compound  case  method  remark  result
α-quartz silica  complex formed by interstitial Cu and Mg at the Si position, charge +2, spin 3/2, about C1 symmetry, nucleus: Cu with 3 O at 1.85 to 1.94 Å, part of the defect, 3.95 Å from the atom with the most spin  PBEsol on HSE06 geometries  transition-metal guests' couplings missed their lab check; much of the isotropic part may be the PAW potential's error; the orbital term is left out, and may be large  Fermi contact contribution to the ⁶³Cu hyperfine coupling -28.7 MHz
aqueous redox couple [VOCl₂(OH)(H₂O)]⁻/[VCl₂(OH)₂(H₂O)₂]⁻, written as [VOCl₂(OH)(H₂O)]⁻ + H₂O + H⁺ + e⁻ ⇌ [VCl₂(OH)₂(H₂O)₂]⁻  -  PBE0-D3(BJ)/SMD//B3LYP-D4 with 12 explicit outer waters  the method's mean absolute error on like measurements is 0.19 V  standard-state reduction potential referenced to SHE 0.47 V